Computed values

Crystal  Space group  System  Functional  Remark  Result  experiment
zinc-blende GaSb  F-43m  -2% biaxial strain in the (001) plane  PBEsol on HSE06 bands with spin–orbit coupling  -  directionally averaged electron mobility at 300 K 2550 cm²/(V s); average in-plane electron mobility at 300 K (strain plane) 2570 cm²/(V s); 300 K electron mobility, perpendicular to the plane of strain 2509 cm²/(V s); μp at 300 K (isotropic average) 3400 cm²/(V s); 300 K average hole mobility in the plane of the applied strain 4140 cm²/(V s); 300 K hole mobility in the direction normal to the strained plane 1919 cm²/(V s)  unstrained GaSb (cubic, F-43m): electron mobility = 5000 cm²/(V s) (300 K); unstrained GaSb (zincblende, F-43m): hole mobility = 1000 cm²/(V s) (300 K, intrinsic)
trigonal AlIn2N3  P-3m1, No. 164  uniaxial strain ∥ [0001]: +2.4%  PBEsol on HSE06 bands with spin–orbit coupling  -  directionally averaged electron mobility at 300 K 1373 cm²/(V s); electron mobility along the stress direction at 300 K 1496 cm²/(V s); μn (⊥ stress, avg., 300 K) 1311 cm²/(V s); μp at 300 K (isotropic average) 24.44 cm²/(V s); 300 K mobility of holes in the loading direction 15.03 cm²/(V s); μp (⊥ stress, avg., 300 K) 29.15 cm²/(V s)  -
BeZnSeTe  R3m  +3% uniaxial strain along [0001]  PBEsol on HSE06 bands with spin–orbit coupling  -  directionally averaged electron mobility at 300 K 795.9 cm²/(V s); electron mobility along the stress direction at 300 K 853.2 cm²/(V s); μn (⊥ stress, avg., 300 K) 767.2 cm²/(V s); μp at 300 K (isotropic average) 227.1 cm²/(V s); 300 K mobility of holes in the loading direction 77.03 cm²/(V s); μp (⊥ stress, avg., 300 K) 302.1 cm²/(V s)  -
TiSiC2  P-4m2  +1% biaxial strain in the (110) plane  PBEsol on HSE06 bands with spin–orbit coupling  doubtful  directionally averaged electron mobility at 300 K 763.7 cm²/(V s); average in-plane electron mobility at 300 K (strain plane) 894.4 cm²/(V s); 300 K electron mobility, perpendicular to the plane of strain 502.4 cm²/(V s); μp at 300 K (isotropic average) 151.1 cm²/(V s); 300 K average hole mobility in the plane of the applied strain 194.4 cm²/(V s); 300 K hole mobility in the direction normal to the strained plane 64.65 cm²/(V s)  -